{"formula": "CaIr3B2", "sg": "P6/mmm", "xc": "DFT-r2SCAN", "atomic volume [Å³/atom]": 13.3}